[r2SCAN+U] MnSnO(PO4) (space group P-1): P–O nearest-neighbor distance = 1.51 Å, Sn–O nearest-neighbor distance = 2.06 Å, Mn–O nearest-neighbor distance = 2.10 Å
[DFT (r2SCAN)] Sc3GaS (space group Pnma): magnetic moment per atom = 0.0 μB per atom
[DFT (r2SCAN)] Mg5Zn2Al (space group P6_3/mmc): bare Drude plasma energy = 5.37 eV, lowest unscreened intraband plasma energy over electric-field directions = 4.33 eV, ħω of the lowest plasmon = 11.63 eV, −Re(ε)/Im(ε) at a wavelength of 633 nm = 0.71, solar energy absorption of an opaque layer = 25 %, visible light transmittance of a 10 nm film = 11 %
[DFT (r2SCAN)] NbRuRhGe (space group I-4m2): Ge quadrupolar coupling constant CQ (absolute value) = 18.9 MHz, highest ν_NQR(Ge) = 3.14 MHz
[r2SCAN+U] Mn2(AsO4)(OH) (space group Pnnm): magnetic moment per atom = 0.0 μB per atom
[DFT (r2SCAN)] CrMn2AlB4 (space group Pmmm): ΔHf = -0.4 eV per atom
[r2SCAN+rVV10] RbSm2Ag3Se5 (space group Cmcm): Ag–Se nearest-neighbor distance = 2.62 Å, Sm–Se nearest-neighbor distance = 2.89 Å, Rb–Se nearest-neighbor distance = 3.45 Å
[DFT (r2SCAN)] VPd2 (space group Immm): CIELAB lightness L* = 83, CIE 1976 a* coordinate = -2, CIELAB b* = -1, metric chroma C*ab = 2